DFT results

WC run on Au2GaTe3(010) surface (space group Cc), 6.6 Å thick film finished: calculated energy gap = 0.0 eV
HISS run on CaY2Ru(110) surface (space group P4/mmm), 7.2 Å thick film finished: E_vac − EF = 3.2 eV
HSE06 hybrid DFT run on Nb5Se4 (space group I4/m), point defect Rh(Nb) (12-fold site), sublattice concentration 1/15 finished: density of states within about 0.4 eV of the Fermi energy = 0.387 states/eV per atom
PET-OMAD-S (machine-learned potential) run on NbVC (space group C2/m) finished: lowest ω_opt(Γ) (< 0 if imaginary) = 172.8 cm⁻¹